Simulation summary

PET-OMat-S (machine-learned potential) run on trigonal HfN4TiZr2 (P3m1) finished: Voigt–Reuss–Hill shear modulus = 130.9 GPa, Hill-averaged Young's modulus = 331.0 GPa, elastic stiffness c11 = 442.9 GPa, elastic stiffness c12 = 143.1 GPa, elastic stiffness c13 = 111.9 GPa, elastic stiffness c33 = 487.2 GPa
MACE-MPA-0 (machine-learned potential) run on tetragonal CoFe3Pd2 (P4/mmm) finished: Voigt–Reuss–Hill shear modulus = 64.98 GPa, Hill-averaged Young's modulus = 172.1 GPa, elastic stiffness c11 = 255.7 GPa, elastic stiffness c12 = 76.73 GPa, elastic stiffness c13 = 150.7 GPa, elastic stiffness c33 = 208.8 GPa
PET-OMat-S (machine-learned potential) run on monoclinic Ca2Co3Cu3La3Li (C2) finished: Voigt–Reuss–Hill shear modulus = 18.06 GPa, Hill-averaged Young's modulus = 47.42 GPa, highest Gamma-point phonon wavenumber of the calculated cell = 290.8 cm⁻¹, energy relative to the composition-weighted average of CaLaCoCu and LiLaCoCu in their Amm2 forms = 8.580 meV/atom, Poisson's ratio ν_H in the Hill approximation = 0.313, longitudinal sound speed in the polycrystalline material = 3.454 km/s
PET-OMat-S (machine-learned potential) run on tetragonal AsNbP (P4/nmm) finished: Voigt–Reuss–Hill shear modulus = 85.67 GPa, Hill-averaged Young's modulus = 215.1 GPa, elastic stiffness c11 = 237.6 GPa, elastic stiffness c12 = 114.5 GPa, elastic stiffness c13 = 81.18 GPa, elastic stiffness c33 = 290.1 GPa
PET-OMat-S+D3(BJ) (machine-learned potential) run on Ba2SrCaSe4 (Cmmm) finished: Voigt–Reuss–Hill shear modulus = 25.71 GPa, Hill-averaged Young's modulus = 64.14 GPa, highest Gamma-point phonon wavenumber of the calculated cell = 173.1 cm⁻¹, energy relative to the composition-weighted average of Ba3CaSe4 and Sr3CaSe4 in their Cmmm forms = 37.42 meV/atom, Poisson's ratio ν_H in the Hill approximation = 0.247, longitudinal sound speed in the polycrystalline material = 4.072 km/s
PET-OMat-S (machine-learned potential) run on Mg3Pd2CuGa3 (P-62m) finished: Voigt–Reuss–Hill shear modulus = 35.68 GPa, Hill-averaged Young's modulus = 93.20 GPa, elastic stiffness c11 = 141.5 GPa, elastic stiffness c12 = 59.46 GPa, elastic stiffness c13 = 65.52 GPa, elastic stiffness c33 = 83.07 GPa
DFT-PBEsol run on trigonal Mo4Nb3Ru2 (P-3m1) finished: Voigt–Reuss–Hill shear modulus = 98.69 GPa, Hill-averaged Young's modulus = 262.2 GPa, elastic stiffness c11 = 376.9 GPa, elastic stiffness c12 = 179.3 GPa, elastic stiffness c13 = 200.1 GPa, elastic stiffness c33 = 379.8 GPa
PET-OMat-S+D3(BJ) (machine-learned potential) run on monoclinic Ga2In3N8Sc3 (P2/m) finished: Voigt–Reuss–Hill shear modulus = 97.93 GPa, Hill-averaged Young's modulus = 250.3 GPa, Poisson's ratio ν_H in the Hill approximation = 0.278, longitudinal sound speed in the polycrystalline material = 6.922 km/s, polycrystalline shear wave velocity = 3.839 km/s, Debye temperature derived from elastic moduli = 565.4 K
PET-OMat-S (machine-learned potential) run on monoclinic In2S2Te (Cc) finished: Voigt–Reuss–Hill shear modulus = 8.36 GPa, Hill-averaged Young's modulus = 20.42 GPa, highest Gamma-point phonon wavenumber of the calculated cell = 327.2 cm⁻¹, Poisson's ratio ν_H in the Hill approximation = 0.221, longitudinal sound speed in the polycrystalline material = 2.327 km/s, polycrystalline shear wave velocity = 1.393 km/s
DFT-PBEsol run on Y2Pt2Ni (Immm) finished: Voigt–Reuss–Hill shear modulus = 31.77 GPa, Hill-averaged Young's modulus = 88.31 GPa, Drude plasma energy ħω_p averaged over directions = 3.598 eV, mean ρ_0 × λ over crystal directions = 12.27 10⁻¹⁶ Ω m², Poisson's ratio ν_H in the Hill approximation = 0.390, longitudinal sound speed in the polycrystalline material = 4.034 km/s
MACE-MPA-0 (machine-learned potential) run on monoclinic AsBK3P (Cc) finished: Voigt–Reuss–Hill shear modulus = 8.25 GPa, Hill-averaged Young's modulus = 21.61 GPa, highest Gamma-point phonon wavenumber of the calculated cell = 1031 cm⁻¹, energy relative to the composition-weighted average of K3BP2 and K3BAs2 in their C2/c forms = -3.305 meV/atom, Poisson's ratio ν_H in the Hill approximation = 0.309, longitudinal sound speed in the polycrystalline material = 3.725 km/s
rVV10 run on As4Se3 (R-3m) finished: Voigt–Reuss–Hill shear modulus = 25.04 GPa, Hill-averaged Young's modulus = 63.04 GPa, elastic stiffness c11 = 103.9 GPa, elastic stiffness c12 = 33.50 GPa, elastic stiffness c13 = 27.91 GPa, elastic stiffness c33 = 43.78 GPa
MACE-MPA-0 (machine-learned potential) run on tetragonal AlB2Ru2 (P4/mbm) (remark: doubtful: it relaxed to a cell whose proportions differ from the given one's by over 8%) finished: Voigt–Reuss–Hill shear modulus = 113.3 GPa, Hill-averaged Young's modulus = 306.6 GPa, elastic stiffness c11 = 460.6 GPa, elastic stiffness c12 = 279.6 GPa, elastic stiffness c13 = 276.1 GPa, elastic stiffness c33 = 557.2 GPa
PET-MAD-S 1.6+D3(BJ) (machine-learned potential) run on orthorhombic CdTe3Zn2 (Cmc2_1) finished: Voigt–Reuss–Hill shear modulus = 19.06 GPa, Hill-averaged Young's modulus = 50.23 GPa, Poisson's ratio ν_H in the Hill approximation = 0.318, longitudinal sound speed in the polycrystalline material = 3.513 km/s, polycrystalline shear wave velocity = 1.816 km/s, Debye temperature derived from elastic moduli = 194.9 K
PET-OMAD-S (machine-learned potential) run on hexagonal B6Sc2W (P6/mmm) finished: Voigt–Reuss–Hill shear modulus = 210.7 GPa, Hill-averaged Young's modulus = 480.3 GPa, elastic stiffness c11 = 556.7 GPa, elastic stiffness c12 = 31.92 GPa, elastic stiffness c13 = 125.0 GPa, elastic stiffness c33 = 342.3 GPa
PET-OMAD-S (machine-learned potential) run on Ba2CaS3 (P-3m1) finished: Voigt–Reuss–Hill shear modulus = 27.70 GPa, Hill-averaged Young's modulus = 69.73 GPa, elastic stiffness c11 = 79.56 GPa, elastic stiffness c12 = 28.36 GPa, elastic stiffness c13 = 34.33 GPa, elastic stiffness c33 = 80.95 GPa